- LaAlSi (lanthanum aluminum silicide) (space group P-6m2, hexagonal), on the lattice of LaAlGe: DFT-LDA (remark: doubtful) mean Fermi velocity ⟨vF⟩ 3.905 10⁵ m/s
- Mg3Zn3S4Se2 (space group P4mm): GGA-PBEsol calculated bandgap 0.27 eV